First-principles data

Task: estimate the r²SCAN result for CoAsP in P21.
Answer: energy difference ΔE (non-polar reference minus polar structure) 390 meV atom⁻¹